DFT results

With DFT-r2SCAN, we obtain for Li2USnSe4 in P2/m an electron density of states mass of 3.5 m_e, an effective density of conduction states at 300 K of 1.6e+20 per cm³, a distance to the next conduction band of its spin of 0.17 eV, a distance to the conduction bottom of the other spin of 0.89 eV, a hole mass of 0.77 m_e and a hole density of states mass of 1.7 m_e.